orthorhombic Mn2AlTe4 in Pnma, No. 62 (face: (1 0 0)) was studied in the study of a magnetic slab (r2SCAN), where its increase in the most magnetic element's local moment at the surface equals -0.18 μ_B.
Co2SeS3 in R-3 was studied in the study of a magnetic slab (r2SCAN), where its increase in the most magnetic element's local moment at the surface equals 0.01 μ_B.